Simulation summary

Crystal; Space group; Method; Remark; Result
rhombohedral Sb2SiTe4; R-3m, #166; HSE06 + spin-orbit coupling; -; "undoped thermopower at 600 K with ∇T along a 32 μV K⁻¹; Seebeck coefficient S_c of the undoped material at 900 K 146 μV K⁻¹"
AuScSnTe3; P21/m; r2SCAN + spin-orbit coupling; The undoped crystal's own electrons and holes change the coefficient by 10 μV/K or more up to 10¹⁹ per cm³ at 600 K and up to 10²⁰ at 900 K, and the second set's often at heavier doping and lower temperature too. Those values hang on the gap, and on giving electrons and holes the same relaxation time. r2SCAN usually makes a gap too narrow; S (undoped, third-best conducting axis, 900 K) 20 μV K⁻¹
SrB2C2; I4/mcm; HSE06 + spin-orbit coupling; -; "undoped thermopower at 600 K with ∇T along a 155 μV K⁻¹; undoped thermopower at 900 K with ∇T along a 87 μV K⁻¹; Seebeck coefficient S_c of the undoped material at 600 K -41 μV K⁻¹; Seebeck coefficient S_c of the undoped material at 900 K -94 μV K⁻¹"
monoclinic FeAs4; C2/m, #12; HSE06 + spin-orbit coupling; -; "intrinsic Seebeck coefficient at 300 K 61 μV K⁻¹; intrinsic Seebeck coefficient at 600 K 3 μV K⁻¹; intrinsic Seebeck coefficient at 900 K -6 μV K⁻¹"